{"formula": "BeB2C2", "sg": "#59", "xc": "a learned potential, at 300 K with vibrations, on a structure that the potential relaxed and DFT didn't", "mean atomic volume at T = 300 K from a machine-learned force field with lattice vibrations [A^3/atom]": 7.82}